First-principles data

bismuth tungsten oxide [Aea2] | r2SCAN meta-GGA (remark: doubtful: two programs disagree under PBEsol) | minimum first-shell coordination distance d_min of W: 1.793 Å
Ta2WO8 [Cm], +2.25% biaxial strain in the (001) plane | DFT (PBEsol) (remark: doubtful) | minimum first-shell coordination distance d_min of W: 1.783 Å | longest W bond length in the first coordination shell: 2.070 Å
MoW3O12 [Pm] | HSE06 hybrid DFT | minimum first-shell coordination distance d_min of W: 1.744 Å
ordered Mo₀.₇₅W₀.₂₅O₃ [P1] | r2SCAN meta-GGA (remark: doubtful: two programs disagree under PBEsol) | minimum first-shell coordination distance d_min of W: 1.742 Å | longest W bond length in the first coordination shell: 2.252 Å